First-principles data

r2SCAN+rVV10//rev-vdW-DF2 run on scission of surface-bound CH2CCHCCH into surface-bound CH2CCH and CHC on Mo(111) (remark: the same calculation in rev-vdW-DF2 missed its lab check) finished: activation barrier from the adsorbed reactant = 0.64 eV, energy of the transition state relative to the gas-phase reactant = -5.15 eV
optB88-vdW//rev-vdW-DF2 run on step with initial state cyclo[C(CC)CHCH(O)CHCH]* and final state CHCHCH(O)CHCCC* on Ru (10-11) (remark: the same calculation in rev-vdW-DF2 missed its lab check) finished: activation barrier from the adsorbed reactant = 1.17 eV
optB88-vdW//rev-vdW-DF2 run on the reaction CH3CHCH2* → CH3CCH2* + H* on Mo/N-terminated β-Mo2N(001) (remark: the same calculation in rev-vdW-DF2 missed its lab check) finished: activation barrier from the adsorbed reactant = 0.47 eV, energy of the transition state relative to the gas-phase reactant = -0.93 eV
rev-vdW-DF2 run on reaction Al(acac)(CH3)* → Al(CH3)* + acac* on Rh(211), acac: acetylacetonate (remark: this method missed its lab check; DFT didn't follow the whole path) finished: activation barrier from the adsorbed reactant = 1.24 eV
rev-vdW-DF2 run on iodine transfer from adsorbed SiI3OC(CH3)(CHC(CH3)(O)) to the Ru/Si-terminated (110) surface of CsCl-structured RuSi (forming SiI2OC(CH3)(CHC(CH3)(O))* + I*) (remark: this method missed its lab check; a lower, chelated state may have been missed; it probably has a faster way to split) finished: activation barrier from the adsorbed reactant = 0.13 eV
rev-vdW-DF2 run on the reaction Ir(CH2CHCH2)2(CH2CHCH)* → Ir(CH2CHCH2)2* + CH2CHCH* on Ir(211) (remark: this method missed its lab check) finished: activation barrier from the adsorbed reactant = 0.20 eV
optB88-vdW//rev-vdW-DF2 run on SiFI* → SiF* + I* step on the Ni-terminated δ-Ni2Si(100) slab (axes b < a < c) (remark: the same calculation in rev-vdW-DF2 missed its lab check; an adsorbate has partly split; the saddle is mainly another motion than the bond's breaking) finished: activation barrier from the adsorbed reactant = 0.27 eV
rev-vdW-DF2 run on Al(N(CH3)2)2Cl → Al(N(CH3)2)Cl + N(CH3)2 (all species adsorbed, RhAl(110), Al/Rh termination) (remark: this method missed its lab check) finished: activation barrier from the adsorbed reactant = 0.69 eV, energy of the transition state relative to the gas-phase reactant = -2.06 eV
rev-vdW-DF2 run on the reaction Ru(cyclo[C(CHCH3)CHCHCHCH])(EtCp)* → Ru(EtCp)* + cyclo[C(CHCH3)CHCHCHCH]* on Al-terminated RuAl(100) (remark: this method missed its lab check; a bond is so stretched that an adsorbate may be little more than its pieces) finished: activation barrier from the adsorbed reactant = 0.12 eV
rev-vdW-DF2 run on CH3CH2CHC(a) → CH3CHCHC(a) + H(a) on TiN(100)-N/Ti (remark: this method missed its lab check) finished: activation barrier from the adsorbed reactant = 1.19 eV
rev-vdW-DF2 run on formation of surface-bound cyclopentadiene and H* from cyclo[CH2CH2CHCHCH]* on NiSi(111) terminated by both nickel and silicon (remark: this method missed its lab check) finished: activation barrier from the adsorbed reactant = 1.30 eV
optB88-vdW//rev-vdW-DF2 run on decomposition of adsorbed CH3NCH to adsorbed CH3N and adsorbed CH on Al/Ni-terminated NiAl(110) (remark: the same calculation in rev-vdW-DF2 missed its lab check) finished: activation barrier from the adsorbed reactant = 1.00 eV
RPBE//rev-vdW-DF2 run on CH3Br(ads) → CH3(ads) + Br(ads) on Si-terminated TaSi2(10-12) (remark: the reactant is unbound in this method, so this means little) finished: activation barrier from the adsorbed reactant = 1.09 eV
r2SCAN+rVV10//rev-vdW-DF2 run on SiClI3* decomposition to SiI3* + Cl* on the Si termination of C49-TiSi2(021) in the a < c < b cell setting (remark: the same calculation in rev-vdW-DF2 missed its lab check; the path may rise further; only an estimate, as no saddle converged; further bonds break past the saddle) finished: activation barrier from the adsorbed reactant = 0.25 eV, energy of the transition state relative to the gas-phase reactant = -0.34 eV
RPBE//rev-vdW-DF2 run on the reaction CH3O* → HCHO* + H* on Si-terminated NiSi2(111) (remark: the barrier may be too low, as DFT didn't follow the whole path) finished: activation barrier from the adsorbed reactant = 1.85 eV
rev-vdW-DF2 run on elementary step CH3O* → HCHO* + H* on Si-terminated MoSi2(10-11) (hexagonal phase) (remark: this method missed its lab check; the surface itself rearranges) finished: activation barrier from the adsorbed reactant = 1.57 eV